Calculated properties

With DFT-PBEsol, we obtain for the Ta<sub>2</sub>AsP (11-20) surface in P-6m2 (film 5.0 angstroms in thickness) a DOS within ~0.2 eV of E<sub>F</sub> of 0.562 states/eV per atom. With PBE+D3(BJ), we obtain for a slab model of the (0001) surface of Ga<sub>13</sub>C<sub>2</sub> (~12 Å thick, outermost Ga replaced by Sn) a DOS within ~0.2 eV of E<sub>F</sub> of 0.478 states/eV per atom.